DFT results

Crystal; Symmetry; Case; Theory; Remark; Result
InCu4Co; F-43m; ε_biax = -0.8% in the (001) plane; DFT-r2SCAN; doubtful: the cells may be in different spin or electronic states, so their differences needn't come from the stated change; "DOS near EF (about ±0.2 eV) 0.652 states/eV per atom; spin polarisation near the Fermi level -42.25 %; maximum site-projected spin moment 1.932 Bohr magnetons; ΔE vs. the undeformed cell -32.27 meV/atom; mean in-plane normal stress in the tension-positive convention -0.636 GPa"
MnAg3Zn4; P4/mmm; -; DFT (LDA); -; "DOS near EF (about ±0.2 eV) 0.337 states/eV per atom; spin polarisation near the Fermi level -19.59 %; maximum site-projected spin moment 2.536 Bohr magnetons; magnetocrystalline anisotropy per atom (positive favours an easy axis over an easy plane) 0.062 meV/atom; MCA energy density (+ easy axis, − easy plane) 0.685 MJ/m³; orbital moment m_orb of the most strongly magnetic element 0.026 Bohr magnetons"
AuCd-type PtMo; -; -0.5% [100] uniaxial strain; DFT-HSE06; -; "DOS near EF (about ±0.2 eV) 0.397 states/eV per atom; mean Fermi speed 5.807 10⁵ m/s; ΔE vs. the undeformed cell 0.633 meV/atom; σ_uniaxial (tensile > 0) -2.829 GPa"
AlMoO2; R-3m; at 12 gigapascals; DFT-HSE06; -; "DOS near EF (about ±0.2 eV) 0.171 states/eV per atom; mean Fermi speed 9.137 10⁵ m/s"
CoTa2B2; Immm; -; mBEEF; -; DOS near EF (about ±0.2 eV) 0.537 states/eV per atom
LiMgSrSi2; P42/mmc; using the SrMgZnSi2 cell parameters; DFT-HSE06; -; DOS near EF (about ±0.2 eV) 0.184 states/eV per atom
Mo2W3Ta2; R-3m; -; AM05; -; DOS near EF (about ±0.2 eV) 0.414 states/eV per atom
dimanganese nitride; P63/mmc; -; DFT (LDA); -; DOS near EF (about ±0.2 eV) 0.854 states/eV per atom
Ru5Ir; Cmmm; at 12 gigapascals; DFT-r2SCAN; -; DOS near EF (about ±0.2 eV) 0.917 states/eV per atom
Ti2CoS4; C2/m; at 6 gigapascals; MS-PBEl; -; DOS near EF (about ±0.2 eV) 0.545 states/eV per atom
Zn4CuRh; C2/m; -; DFT (LDA); -; DOS near EF (about ±0.2 eV) 0.344 states/eV per atom
CaLaIrZn; Amm2; -0.75% uniaxial strain along [001]; rev-vdW-DF2; -; "DOS near EF (about ±0.2 eV) 0.684 states/eV per atom; mean Fermi speed 3.577 10⁵ m/s"